Computed values

A-type gadolinia by DFT (PBEsol) => energy to lift an f electron into the empty bands, in the Hubbard-I limit 9.0 eV
UNi$_2$P$_2$ (I4/mmm) by DFT (PBEsol) => energy to lift an f electron into the empty bands, in the Hubbard-I limit 3.5 eV
EuIrAl$_2$ (Cmcm) by DFT (PBEsol) => energy to lift an f electron into the empty bands, in the Hubbard-I limit 0.3 eV
RbYbI3 (Pnma) by DFT (PBEsol) => energy to lift an f electron into the empty bands, in the Hubbard-I limit 2.3 eV